Simulation summary

DFT-HSE06 predicts that PbBiS<sub>2</sub>F (space group P4/nmm, tetragonal) has a theoretical lowest direct bandgap of 1.47 eV, a theoretical energy gap including spin-orbit interaction of 0.81 eV and a theoretical smallest same-k valence-to-conduction gap with SOC of 0.81 eV.

DFT-HSE06 gives Rb2VPoSe2 (space group C2/m) a theoretical lowest direct bandgap of 1.81 eV and a theoretical energy gap including spin-orbit interaction of 1.59 eV.

DFT-HSE06 predicts that alpha-sodium hexafluoroarsenate(V) has a theoretical lowest direct bandgap of 8.35 eV and a theoretical energy gap including spin-orbit interaction of 8.29 eV.

DFT-HSE06 predicts that Ca<sub>2</sub>NiIrO<sub>6</sub> (space group C2/m, monoclinic) has a theoretical lowest direct bandgap of 1.73 eV.

DFT-HSE06 gives CsTb(CO<sub>3</sub>)<sub>2</sub> (space group C2/c, monoclinic) (remark: 4f levels left out) a theoretical lowest direct bandgap of 6.16 eV.

DFT-HSE06 predicts that NaPbMoF<sub>6</sub> (space group P-31c, trigonal) has a theoretical lowest direct bandgap of 3.92 eV.

r2SCAN+U+rVV10 gives Rb<sub>3</sub>TiCl<sub>6</sub> (space group C2/c, monoclinic) a theoretical lowest direct bandgap of 1.86 eV.

DFT-HSE06 predicts that KICl2 (space group P21/c) has a theoretical lowest direct bandgap of 3.50 eV, a theoretical energy gap including spin-orbit interaction of 3.31 eV and a theoretical smallest same-k valence-to-conduction gap with SOC of 3.37 eV.